Calculated properties

[r²SCAN] Ca₂Ni₄RhSb₃ [P4̄m2]: stiffness coefficient c11 = 142 GPa, stiffness coefficient c12 = 51.9 GPa, stiffness coefficient c13 = 96.6 GPa, stiffness coefficient c33 = 151 GPa, stiffness coefficient c66 = 27.4 GPa
[r²SCAN] Fe5Co6Si [Immm]: stiffness coefficient c11 = 385 GPa, stiffness coefficient c12 = 147 GPa, stiffness coefficient c13 = 80.2 GPa, stiffness coefficient c22 = 311 GPa, stiffness coefficient c23 = 148 GPa, stiffness coefficient c33 = 385 GPa
[r²SCAN+rVV10] C₁₂H₈CdN₈S₂ [P1̄]: stiffness coefficient c11 = 32.9 GPa, stiffness coefficient c12 = 18.6 GPa, stiffness coefficient c13 = 12.2 GPa, stiffness coefficient c22 = 29.1 GPa, stiffness coefficient c23 = 16.6 GPa, stiffness coefficient c33 = 29.4 GPa
[r²SCAN] CrRu3Al2 [Cmmm]: stiffness coefficient c11 = 404 GPa, stiffness coefficient c12 = 129 GPa, stiffness coefficient c13 = 155 GPa, stiffness coefficient c22 = 404 GPa, stiffness coefficient c23 = 149 GPa, stiffness coefficient c33 = 384 GPa